Relaxed structures from a DFT study of interstitial H near the interface of SiO2 on Si0.5Ge0.5(001) strained to Si

They can include metastable forms and reference structures, such as a clean host or a free molecule. Learned potentials proposed many of the starting structures, and made any amorphous part.

A periodic cell (Ge44H7O69Si89, charge +1), relaxed in HSE06:
209
Lattice="10.8886 0 0 0 10.8886 0 0.5626 0.159 30.5215" pbc="T T T"
O 2.88 8.154 0.136
O 8.369 2.671 0.269
Si 4.4 4.146 0.618
Si 1.71 7.084 0.599
Si 3.945 9.315 0.641
Si 1.328 1.226 0.71
Si 7.288 1.534 0.777
Si 7.51 7.344 0.787
Si 9.15 9.095 0.758
Si 9.425 3.788 0.87
Si 2.815 5.398 1.87
Ge 5.703 2.78 2.042
Si 8.297 5.491 2.03
Ge 0.143 8.216 1.973
Ge 5.627 8.227 1.958
Si 2.801 10.856 2.013
Si 8.285 10.813 2.123
Ge 0.115 2.634 2.166
Ge 4.21 6.764 3.318
Ge 4.202 1.377 3.365
Si 1.542 4.082 3.393
Ge 9.71 6.787 3.444
Si 1.485 9.539 3.443
Si 6.996 4.151 3.48
Si 6.884 9.554 3.494
Ge 9.626 1.266 3.556
Si 2.883 2.763 4.794
Si 8.313 2.759 4.849
Ge 5.546 5.429 4.846
Si 2.872 8.167 4.751
Si 8.305 8.192 4.802
Ge 0.176 5.389 4.854
Ge 0.14 10.805 4.933
Ge 5.528 10.895 4.874
Ge 1.544 1.379 6.228
Si 4.183 4.08 6.246
Ge 1.566 6.81 6.223
Ge 6.972 6.821 6.227
Si 4.149 9.506 6.22
Ge 6.96 1.391 6.25
Si 9.656 4.061 6.252
Si 9.604 9.484 6.279
Si 8.298 5.402 7.617
Ge 0.143 8.166 7.643
Ge 5.571 8.21 7.634
Si 2.835 10.848 7.628
Si 8.282 10.862 7.648
Ge 0.149 2.739 7.664
Ge 5.58 2.771 7.659
Si 2.862 5.416 7.651
Ge 4.173 1.355 9.016
Ge 9.641 6.763 9.031
Si 1.505 9.527 9.046
Ge 9.625 1.347 9.067
Si 1.537 4.077 9.056
Si 6.981 4.095 9.058
Ge 4.197 6.808 9.062
Si 6.941 9.546 9.054
Si 2.877 2.743 10.444
Si 2.845 8.209 10.45
Si 8.29 8.168 10.391
Ge 5.544 10.889 10.448
Si 8.296 2.755 10.471
Ge 5.598 5.417 10.469
Ge 11.024 5.381 10.454
Ge 11.017 10.841 10.474
Ge 1.532 6.779 11.843
Si 9.585 9.48 11.811
Ge 1.552 1.356 11.854
Ge 6.904 1.404 11.874
Si 4.211 4.07 11.86
Si 9.65 4.067 11.881
Ge 6.997 6.816 11.867
Si 4.155 9.573 11.854
Si 2.902 5.41 13.248
Ge 10.948 8.117 13.203
Ge 5.57 8.245 13.194
Si 8.21 10.801 13.167
Ge 11.056 2.728 13.26
Si 8.33 5.414 13.282
Si 2.853 10.886 13.322
Ge 5.548 2.795 13.368
Ge 9.59 1.248 14.498
Si 1.583 4.076 14.644
Ge 4.252 6.85 14.621
Si 1.446 9.443 14.553
Si 7.006 4.148 14.736
Si 6.899 9.54 14.662
Ge 4.157 1.397 14.82
Ge 9.631 6.779 14.751
Si 10.92 10.72 15.852
Si 8.356 2.658 15.957
Si 2.785 8.164 15.966
Ge 11.12 5.386 16.078
Ge 5.801 5.707 16.115
Si 8.252 8.236 16.064
Si 3.005 2.995 16.213
Ge 5.605 10.886 16.169
O 1.068 0.872 16.576
Si 10.067 3.607 17.224
Si 3.966 9.599 17.349
Si 7.3 1.167 17.415
Si 4.213 4.6 17.355
Si 1.815 6.576 17.393
Si 9.417 9.754 17.351
Si 0.79 2.001 17.699
O 2.28 2.651 17.7
Ge 6.939 7.179 17.76
O 3.054 5.634 17.911
O 8.398 10.931 17.903
H 3.062 10.544 18.06
O 4.999 3.969 18.64
H 9.646 4.004 18.58
O 6.792 2.006 18.728
O 1.092 7.2 18.715
O 9.975 8.951 18.673
Si 5.342 8.558 18.867
O 11.211 1.213 19.038
Si 6.314 3.406 19.373
O 7.54 4.47 19.415
Si 10.62 7.673 19.431
O 9.583 6.416 19.489
Si 8.005 6.021 19.643
O 5.927 9.857 19.716
O 4.792 7.531 20.04
Si 10.917 1.237 20.612
O 5.849 3.136 20.896
O 11.015 8.16 20.926
O 9.329 1.174 20.985
O 0.65 2.612 21.165
Si 5.638 10.419 21.203
O 4.663 0.813 21.285
O 7.736 6.28 21.25
O 0.702 10.791 21.253
O 3.242 2.978 21.514
Si 4.58 7.701 21.629
Si 4.702 2.363 21.711
O 7.043 10.869 21.836
Si 10.941 9.45 21.887
O 1.589 4.957 21.951
O 3.066 7.247 21.971
O 4.897 9.237 22.037
Si 8.589 0.267 22.109
Si 1.761 3.331 22.064
O 9.377 9.749 22.214
O 5.548 6.761 22.513
Si 7.028 6.166 22.69
Si 2.369 6.071 22.808
O 5.165 2.564 23.275
O 6.902 4.628 23.253
O 0.828 9.136 23.262
O 8.671 1.047 23.521
O 1.508 2.784 23.56
O 3.55 5.234 23.594
O 7.78 6.986 23.861
O 1.459 6.695 23.981
Si 6.202 3.463 24.085
H 1.883 3.229 24.32
Si 0.736 8.066 24.456
O 10.105 7.71 24.782
Si 8.094 1.221 25.002
O 7.158 2.569 25.003
Si 3.798 5.187 25.156
Si 8.648 7.23 25.203
O 5.248 4.268 25.302
O 7.214 10.816 25.437
O 2.645 4.3 25.819
O 4.091 6.593 25.82
O 1.433 8.654 25.768
O 9.338 1.475 25.987
O 8.745 5.819 26.011
O 8.018 8.388 26.154
O 5.494 8.825 26.209
H 5.48 4.124 26.296
Si 6.934 9.558 26.428
H 2.874 10.632 26.408
O 0.794 2.655 26.682
Si 4.587 7.689 26.924
Si 2.18 9.459 26.95
Si 10.176 2.221 27.143
Si 2.042 3.556 27.138
O 9.401 3.614 27.468
Si 9.05 5.199 27.477
O 3.293 8.411 27.553
O 3.244 2.644 27.703
O 5.443 4.127 27.809
O 6.952 10.161 27.932
O 5.454 6.808 27.979
O 10.288 6.031 28.125
O 1.107 9.945 28.054
O 5.446 1.445 28.241
O 1.677 4.698 28.19
O 10.342 1.15 28.341
O 7.686 5.38 28.325
Si 4.643 2.812 28.482
Si 6.113 5.465 28.591
Si 6.204 0.218 29.015
Si 0.618 5.535 29.086
Si 11.027 10.749 29.074
O 9.93 9.732 29.695
O 1.451 6.723 29.779
O 5.125 10.219 29.826
H 7.774 7.267 29.877
O 7.279 0.919 29.974
O 4.438 3.203 30.017
O 10.853 4.528 30.138
H 2.521 2.256 30.237
O 5.791 5.359 30.159
O 0.963 0.356 30.358

A periodic cell (Ge44H7O69Si89, net moment 1 μB), relaxed in HSE06:
209
Lattice="10.8886 0 0 0 10.8886 0 0.5626 0.159 30.5215" pbc="T T T"
O 2.872 8.145 0.16
O 8.376 2.663 0.28
Si 4.402 4.149 0.642
Si 1.701 7.072 0.606
Si 3.94 9.307 0.647
Si 1.324 1.217 0.718
Si 7.283 1.535 0.779
Si 7.513 7.34 0.786
Si 9.148 9.099 0.761
Si 9.446 3.774 0.863
Si 2.811 5.392 1.888
Si 8.315 5.486 2.021
Ge 0.143 8.22 1.978
Ge 5.629 8.218 1.96
Si 2.806 10.855 2.022
Ge 5.716 2.79 2.06
Si 8.281 10.812 2.129
Ge 0.115 2.62 2.184
Ge 4.211 6.759 3.325
Ge 4.214 1.377 3.369
Si 1.542 4.074 3.405
Ge 9.716 6.784 3.445
Si 7.019 4.15 3.487
Si 1.492 9.537 3.45
Si 6.884 9.545 3.497
Ge 9.624 1.256 3.569
Si 2.891 2.758 4.8
Ge 5.558 5.426 4.846
Si 2.88 8.166 4.758
Si 8.309 8.186 4.805
Si 8.324 2.757 4.863
Ge 0.178 5.385 4.861
Ge 0.146 10.799 4.941
Ge 5.532 10.891 4.879
Ge 1.552 1.375 6.234
Si 4.194 4.076 6.248
Ge 1.574 6.805 6.226
Ge 6.978 6.817 6.233
Si 4.157 9.504 6.229
Ge 6.966 1.386 6.255
Si 9.666 4.059 6.264
Si 9.611 9.477 6.284
Si 8.305 5.399 7.625
Ge 0.152 8.161 7.647
Ge 5.579 8.208 7.641
Si 2.842 10.845 7.635
Ge 0.161 2.736 7.673
Ge 5.588 2.767 7.663
Si 2.873 5.413 7.653
Si 8.291 10.858 7.652
Ge 4.184 1.351 9.021
Ge 9.651 6.759 9.037
Ge 9.635 1.343 9.072
Si 1.55 4.074 9.061
Si 6.989 4.089 9.064
Ge 4.206 6.803 9.068
Si 1.513 9.521 9.051
Si 6.951 9.543 9.06
Si 2.89 2.74 10.449
Si 8.302 8.165 10.396
Si 8.306 2.75 10.476
Ge 5.608 5.413 10.475
Ge 11.037 5.378 10.459
Si 2.854 8.205 10.456
Ge 11.027 10.836 10.479
Ge 5.556 10.887 10.454
Si 9.597 9.475 11.817
Ge 1.565 1.351 11.855
Ge 6.916 1.4 11.882
Si 4.223 4.067 11.866
Si 9.663 4.063 11.884
Ge 1.542 6.777 11.852
Ge 7.01 6.811 11.871
Si 4.168 9.569 11.858
Ge 10.958 8.116 13.214
Ge 5.584 8.242 13.197
Si 8.223 10.796 13.173
Ge 11.072 2.724 13.259
Si 2.916 5.408 13.253
Si 8.343 5.411 13.285
Si 2.867 10.883 13.324
Ge 5.559 2.791 13.376
Ge 9.611 1.242 14.497
Si 1.596 4.071 14.645
Ge 4.27 6.846 14.625
Si 1.463 9.442 14.56
Si 7.02 4.146 14.739
Si 6.913 9.534 14.668
Ge 4.17 1.389 14.826
Ge 9.639 6.776 14.76
Si 8.375 2.653 15.949
Si 10.935 10.716 15.861
Si 2.806 8.163 15.968
Ge 11.133 5.38 16.076
Ge 5.821 5.709 16.12
Si 8.254 8.227 16.077
Si 3.016 2.991 16.215
Ge 5.619 10.879 16.176
O 1.073 0.867 16.596
Si 10.078 3.605 17.224
Si 7.322 1.163 17.408
Si 4.233 4.593 17.351
Si 1.833 6.57 17.387
Si 3.983 9.593 17.362
Si 9.432 9.742 17.353
Si 0.798 2.002 17.718
O 2.289 2.653 17.699
Ge 6.944 7.176 17.783
O 3.071 5.627 17.899
O 8.417 10.925 17.895
H 3.067 10.547 18.045
O 5.026 3.965 18.626
H 9.64 4.011 18.571
O 6.823 2.013 18.707
O 1.109 7.194 18.701
O 9.998 8.943 18.669
Si 5.34 8.552 18.9
O 11.214 1.236 19.059
Si 6.334 3.401 19.377
O 7.555 4.475 19.42
Si 10.643 7.665 19.434
O 9.603 6.412 19.477
Si 8.024 6.022 19.662
O 5.939 9.846 19.735
O 4.765 7.532 20.056
Si 10.936 1.251 20.644
O 5.866 3.099 20.876
O 11.061 8.151 20.916
O 9.35 1.195 21.017
O 0.689 2.613 21.193
O 7.759 6.315 21.25
Si 5.651 10.411 21.23
O 0.714 10.786 21.247
O 4.66 0.791 21.288
O 3.279 2.981 21.501
Si 4.731 2.345 21.733
Si 4.582 7.678 21.661
O 7.054 10.896 21.838
O 1.613 4.969 21.93
Si 10.945 9.444 21.875
O 3.062 7.27 22.017
Si 8.607 0.254 22.118
Si 1.812 3.35 22.076
O 4.944 9.209 22.062
O 9.365 9.715 22.12
O 5.552 6.699 22.49
Si 7.039 6.115 22.692
Si 2.348 6.081 22.844
O 6.983 4.559 23.151
O 5.221 2.528 23.265
O 0.786 9.163 23.277
O 8.747 0.94 23.564
O 1.581 2.807 23.575
H 9.911 4.253 23.618
O 3.489 5.259 23.64
O 1.353 6.705 23.943
O 7.75 6.955 23.88
Si 6.209 3.497 24.106
H 2.009 3.232 24.322
Si 0.681 8.076 24.461
O 10.043 7.76 24.794
O 7.218 2.558 24.942
Si 8.102 1.207 25.01
O 5.34 4.339 25.18
Si 3.933 5.114 25.174
Si 8.606 7.225 25.225
O 7.198 10.811 25.449
O 2.752 4.211 25.83
O 1.395 8.646 25.772
O 4.07 6.563 25.852
O 9.333 1.452 26.026
O 8.748 5.829 26.047
O 7.962 8.373 26.177
O 5.448 8.829 26.228
Si 6.889 9.559 26.437
H 2.848 10.618 26.398
O 0.783 2.674 26.68
Si 4.56 7.661 26.934
Si 2.161 9.444 26.946
Si 2.054 3.559 27.131
Si 10.175 2.233 27.153
O 9.389 3.616 27.499
Si 8.999 5.194 27.514
O 3.262 8.399 27.561
O 3.156 2.627 27.85
O 5.327 4.161 27.939
O 6.917 10.175 27.941
O 5.429 6.842 28.038
O 1.639 4.76 28.114
O 1.095 9.941 28.061
O 10.214 6.032 28.213
O 5.404 1.463 28.286
O 10.36 1.173 28.371
O 7.631 5.364 28.351
Si 4.599 2.837 28.539
Si 6.048 5.459 28.614
Si 6.174 0.235 29.02
Si 0.603 5.527 29.079
Si 11.029 10.757 29.078
O 9.925 9.744 29.706
O 1.432 6.708 29.804
O 5.114 10.22 29.848
H 7.78 7.26 29.879
O 7.263 0.912 29.993
O 4.432 3.155 30.118
O 10.916 4.477 30.149
O 5.775 5.391 30.216
H 2.494 2.264 30.255
O 0.966 0.331 30.382

A periodic cell (Ge44H7O69Si89, charge -1), relaxed in HSE06:
209
Lattice="10.8886 0 0 0 10.8886 0 0.5626 0.159 30.5215" pbc="T T T"
O 2.895 8.188 0.159
O 8.398 2.69 0.265
Si 1.352 1.259 0.637
Si 4.506 4.185 0.593
Si 1.705 7.137 0.604
Si 3.973 9.345 0.626
Si 7.329 1.544 0.769
Si 9.462 3.817 0.822
Si 7.557 7.39 0.783
Si 9.199 9.145 0.758
Si 2.862 5.426 1.819
Ge 5.662 8.261 1.945
Si 8.336 5.519 2.006
Ge 0.179 8.274 2.006
Si 2.816 10.897 1.983
Ge 0.15 2.658 2.126
Ge 5.758 2.81 2.05
Si 8.33 10.848 2.136
Ge 4.231 1.409 3.34
Si 1.581 4.111 3.349
Ge 4.233 6.793 3.292
Ge 9.737 6.817 3.433
Ge 9.672 1.312 3.549
Si 7.046 4.183 3.476
Si 1.526 9.594 3.451
Si 6.913 9.583 3.486
Si 2.909 8.202 4.739
Si 2.91 2.795 4.769
Si 8.356 2.796 4.848
Ge 0.211 5.411 4.826
Ge 5.573 5.46 4.822
Si 8.328 8.217 4.794
Ge 5.547 0.036 4.857
Ge 0.172 10.849 4.936
Ge 1.576 1.421 6.224
Ge 6.985 1.421 6.23
Si 4.208 4.112 6.225
Si 9.694 4.098 6.247
Ge 1.592 6.839 6.2
Ge 6.991 6.849 6.218
Si 4.178 9.538 6.215
Si 9.629 9.517 6.265
Ge 5.601 2.799 7.638
Si 2.883 5.445 7.633
Si 8.321 5.432 7.608
Ge 0.165 8.192 7.624
Ge 5.593 8.238 7.63
Si 2.859 10.879 7.62
Si 8.3 10.89 7.634
Ge 0.176 2.773 7.663
Ge 4.197 1.387 9.005
Si 6.997 4.12 9.044
Ge 9.66 6.796 9.021
Si 1.521 9.553 9.031
Si 6.962 9.576 9.047
Ge 9.641 1.376 9.056
Si 1.559 4.113 9.05
Ge 4.212 6.835 9.052
Si 2.894 2.771 10.434
Ge 11.038 5.412 10.447
Si 2.854 8.234 10.441
Si 8.307 8.196 10.386
Ge 5.561 10.917 10.441
Si 8.305 2.777 10.461
Ge 5.611 5.44 10.456
Ge 11.029 10.864 10.461
Ge 1.564 1.381 11.838
Ge 1.538 6.811 11.845
Si 9.599 9.508 11.808
Si 4.164 9.601 11.84
Ge 6.917 1.427 11.877
Si 4.222 4.098 11.853
Si 9.658 4.093 11.866
Ge 7.006 6.841 11.854
Ge 11.06 2.748 13.239
Si 2.909 5.435 13.241
Ge 10.954 8.15 13.212
Ge 5.573 8.268 13.178
Si 8.225 10.822 13.17
Si 8.333 5.436 13.269
Si 2.859 10.91 13.31
Ge 5.545 2.815 13.365
Ge 9.61 1.272 14.499
Si 1.579 4.094 14.626
Ge 4.252 6.882 14.611
Si 1.456 9.48 14.562
Si 7.005 4.171 14.721
Ge 9.621 6.804 14.744
Si 6.901 9.555 14.652
Ge 4.151 1.414 14.82
Si 8.354 2.679 15.939
Si 10.913 10.73 15.873
Si 2.795 8.195 15.971
Ge 11.117 5.406 16.052
Ge 5.792 5.727 16.095
Si 8.213 8.228 16.07
Si 2.969 3.003 16.211
Ge 5.604 10.897 16.159
O 1.022 0.847 16.688
Si 10.053 3.64 17.205
Si 4.199 4.61 17.316
Si 9.396 9.739 17.337
Si 7.303 1.178 17.393
Si 1.806 6.594 17.376
Si 3.982 9.619 17.368
O 2.241 2.678 17.697
Si 0.745 2.031 17.757
Ge 6.907 7.171 17.777
O 3.046 5.648 17.875
O 8.398 10.94 17.873
H 3.067 10.584 18.034
H 9.615 4.072 18.541
O 5.006 3.971 18.569
O 6.79 2.013 18.692
O 1.066 7.196 18.69
O 9.966 8.945 18.651
Si 5.321 8.554 18.911
O 11.12 1.348 19.124
Si 6.294 3.404 19.352
O 7.526 4.465 19.387
Si 10.604 7.67 19.432
O 9.558 6.421 19.471
Si 7.982 6.012 19.657
O 5.965 9.81 19.762
O 4.697 7.532 20.032
Si 10.827 1.268 20.711
O 5.781 3.125 20.833
O 11.02 8.158 20.907
O 9.251 1.172 21.11
O 4.641 0.79 21.196
O 7.689 6.285 21.23
Si 5.611 10.395 21.243
O 0.64 10.788 21.229
O 0.546 2.61 21.336
O 3.176 2.929 21.413
Si 4.493 7.675 21.644
Si 4.647 2.337 21.67
Si 10.908 9.441 21.887
O 6.991 10.843 21.927
O 1.537 4.912 21.997
O 2.985 7.214 21.975
O 4.813 9.22 22.027
Si 1.77 3.3 22.129
Si 8.545 0.209 22.234
O 9.329 9.682 22.155
O 5.502 6.743 22.469
Si 6.969 6.117 22.687
Si 2.291 6.05 22.867
O 5.103 2.522 23.195
O 6.847 4.575 23.154
O 0.81 9.177 23.256
O 1.839 2.74 23.633
O 8.709 0.836 23.698
O 3.455 5.271 23.651
O 7.742 6.961 23.822
O 1.289 6.709 23.933
Si 6.082 3.465 24.075
H 1.067 2.602 24.193
Si 0.669 8.102 24.458
O 10.009 7.867 24.745
O 7.106 2.51 24.827
Si 7.908 1.134 25.094
O 5.203 4.216 25.194
Si 3.862 5.1 25.196
Si 8.592 7.262 25.172
O 6.901 10.754 25.348
H 10.774 2.003 25.467
O 4.194 6.554 25.796
O 1.418 8.632 25.762
O 2.641 4.428 25.976
O 8.791 5.876 25.967
O 7.9 8.387 26.105
O 5.375 8.822 26.311
O 8.828 1.284 26.36
Si 6.815 9.547 26.415
H 2.943 10.486 26.517
Si 10.226 2.158 26.865
Si 4.587 7.576 26.968
Si 2.2 9.319 27.003
O 9.345 3.57 27.209
O 0.829 2.925 27.278
Si 2.173 3.704 27.341
Si 9.136 5.139 27.375
O 3.236 8.202 27.605
O 3.386 2.723 27.774
O 5.644 4.123 27.941
O 6.97 10.131 27.927
O 10.459 5.907 27.991
O 5.526 6.788 28.039
O 10.45 1.025 28.11
O 1.156 9.769 28.143
O 5.536 1.451 28.268
O 7.858 5.459 28.35
Si 4.799 2.861 28.495
O 2.042 4.894 28.454
Si 6.271 5.461 28.605
Si 6.264 0.212 29
Si 11.064 10.747 28.986
Si 0.72 5.567 29.079
O 9.959 9.78 29.719
O 5.165 10.231 29.831
O 1.308 6.857 29.876
H 7.834 7.328 29.872
O 7.329 0.857 30.025
O 4.574 3.18 30.077
O 10.898 4.567 30.126
H 2.601 2.321 30.238
O 5.962 5.394 30.215
O 0.989 0.411 30.288

A periodic cell (Ge44H7O69Si89, charge -1), relaxed in HSE06:
209
Lattice="10.8886 0 0 0 10.8886 0 0.5626 0.159 30.5215" pbc="T T T"
O 2.884 8.154 0.161
O 8.372 2.674 0.304
Si 4.407 4.144 0.599
Si 1.712 7.073 0.585
Si 3.953 9.317 0.634
Si 1.329 1.224 0.695
Si 7.288 1.536 0.794
Si 7.521 7.347 0.79
Si 9.16 9.105 0.75
Si 9.422 3.797 0.895
Si 2.823 5.39 1.865
Ge 5.707 2.794 2.049
Ge 0.151 8.214 1.966
Ge 5.635 8.226 1.957
Si 2.809 10.863 2.008
Si 8.293 5.496 2.053
Si 8.295 10.813 2.131
Ge 0.121 2.626 2.17
Ge 4.215 6.758 3.312
Ge 4.214 1.379 3.364
Si 1.551 4.078 3.39
Ge 9.722 6.791 3.447
Si 1.496 9.538 3.436
Si 6.998 4.149 3.496
Si 6.894 9.548 3.496
Ge 9.636 1.262 3.565
Si 2.884 8.167 4.747
Si 2.892 2.76 4.794
Si 8.315 8.19 4.808
Si 8.324 2.758 4.857
Ge 0.186 5.385 4.853
Ge 5.548 5.43 4.852
Ge 0.153 10.799 4.936
Ge 5.537 10.893 4.873
Ge 1.556 1.375 6.23
Ge 1.579 6.807 6.22
Ge 6.981 6.817 6.231
Si 4.161 9.503 6.221
Ge 6.97 1.387 6.253
Si 4.19 4.077 6.251
Si 9.669 4.06 6.258
Si 9.616 9.481 6.284
Si 8.309 5.399 7.622
Ge 0.156 8.161 7.644
Ge 5.582 8.209 7.638
Si 2.848 10.845 7.63
Ge 0.162 2.736 7.668
Ge 5.591 2.768 7.661
Si 2.872 5.415 7.655
Si 8.294 10.86 7.652
Ge 4.188 1.35 9.019
Ge 9.655 6.759 9.035
Si 1.518 9.521 9.048
Ge 9.638 1.344 9.072
Si 1.55 4.074 9.061
Si 6.993 4.089 9.062
Ge 4.21 6.803 9.066
Si 6.954 9.543 9.059
Si 2.893 2.739 10.447
Si 8.305 8.163 10.396
Si 8.308 2.75 10.476
Ge 5.612 5.412 10.474
Ge 11.038 5.378 10.461
Si 2.858 8.204 10.455
Ge 11.031 10.835 10.478
Ge 5.559 10.886 10.453
Si 9.601 9.473 11.817
Ge 1.569 1.35 11.855
Ge 6.919 1.399 11.883
Si 4.227 4.064 11.866
Si 9.665 4.061 11.886
Ge 1.546 6.776 11.853
Ge 7.014 6.81 11.872
Si 4.171 9.567 11.858
Ge 10.96 8.113 13.217
Ge 5.587 8.24 13.199
Si 8.225 10.793 13.172
Ge 11.073 2.721 13.261
Si 2.919 5.405 13.254
Si 8.346 5.409 13.288
Si 2.871 10.881 13.324
Ge 5.563 2.79 13.378
Ge 9.611 1.238 14.499
Si 1.599 4.067 14.647
Ge 4.276 6.84 14.626
Si 1.466 9.441 14.56
Si 7.025 4.144 14.744
Si 6.919 9.53 14.669
Ge 4.174 1.387 14.827
Ge 9.642 6.772 14.766
Si 10.94 10.716 15.864
Si 8.384 2.652 15.955
Si 2.811 8.158 15.965
Ge 11.136 5.372 16.082
Ge 5.827 5.708 16.124
Si 8.257 8.224 16.083
Si 3.017 2.984 16.219
Ge 5.623 10.876 16.174
O 1.076 0.882 16.577
Si 10.091 3.594 17.238
Si 7.324 1.162 17.412
Si 4.238 4.586 17.353
Si 1.835 6.568 17.388
Si 3.989 9.588 17.358
Si 9.44 9.74 17.36
Si 0.808 1.985 17.739
O 2.298 2.642 17.697
Ge 6.952 7.17 17.792
O 3.077 5.626 17.885
O 8.417 10.92 17.884
H 3.065 10.545 18.023
O 5.039 3.959 18.612
H 9.638 4.015 18.571
O 6.824 2.011 18.701
O 1.111 7.202 18.691
O 9.999 8.933 18.664
Si 5.342 8.547 18.903
O 11.209 1.188 19.046
Si 6.334 3.394 19.391
O 7.559 4.468 19.402
Si 10.65 7.662 19.444
O 9.609 6.408 19.462
Si 8.038 6.006 19.674
O 5.948 9.841 19.717
O 4.755 7.526 20.038
Si 10.976 1.263 20.658
O 5.872 3.1 20.88
O 11.065 8.152 20.916
O 9.377 1.181 21.011
O 0.737 2.624 21.131
Si 5.663 10.409 21.221
O 0.74 10.774 21.236
O 4.689 0.791 21.258
O 7.78 6.291 21.255
O 3.286 2.978 21.485
Si 4.713 2.346 21.737
Si 4.564 7.671 21.654
O 7.083 10.858 21.812
O 1.636 4.941 21.901
Si 10.972 9.448 21.885
O 3.053 7.255 22
O 4.938 9.206 22.035
Si 8.629 0.249 22.113
O 9.393 9.714 22.139
Si 1.813 3.291 22.204
O 5.572 6.714 22.458
Si 7.04 6.11 22.697
Si 2.352 6.029 22.823
O 6.972 4.565 23.171
O 5.276 2.481 23.251
O 0.816 9.148 23.278
O 8.736 0.945 23.554
O 3.552 5.298 23.617
O 1.654 2.84 23.661
O 1.379 6.686 23.936
O 7.754 6.963 23.874
Si 6.202 3.479 24.113
H 10.538 3.693 24.131
H 9.866 4.015 24.245
Si 0.707 8.046 24.448
O 10.06 7.747 24.778
Si 8.124 1.226 25.006
O 7.238 2.573 24.961
O 5.313 4.288 25.189
Si 3.945 5.141 25.15
Si 8.622 7.226 25.211
O 7.225 10.83 25.464
O 4.215 6.617 25.767
O 1.395 8.619 25.779
O 9.357 1.442 26.024
O 2.757 4.443 25.962
O 8.742 5.834 26.044
O 7.99 8.38 26.17
O 5.481 8.882 26.271
Si 6.935 9.577 26.445
H 2.867 10.591 26.39
O 0.817 2.671 26.689
Si 4.608 7.668 26.91
Si 2.183 9.415 26.933
Si 10.213 2.235 27.127
Si 2.086 3.568 27.102
O 9.408 3.607 27.499
Si 9.034 5.188 27.493
O 3.285 8.365 27.544
O 3.226 2.616 27.758
O 5.415 4.149 27.932
O 5.465 6.841 28.032
O 6.989 10.177 27.962
O 1.129 9.918 28.07
O 10.277 6.019 28.159
O 5.453 1.458 28.282
O 1.656 4.627 28.254
O 10.385 1.166 28.358
O 7.69 5.386 28.375
Si 4.639 2.837 28.486
Si 6.098 5.463 28.599
Si 6.212 0.231 29.015
Si 0.621 5.513 29.083
Si 11.052 10.752 29.057
O 9.943 9.743 29.701
O 1.455 6.716 29.782
O 5.14 10.218 29.84
H 7.791 7.253 29.887
O 7.279 0.902 30.02
O 4.436 3.16 30.073
H 2.504 2.271 30.233
O 10.855 4.578 30.212
O 5.801 5.391 30.206
O 0.976 0.325 30.378
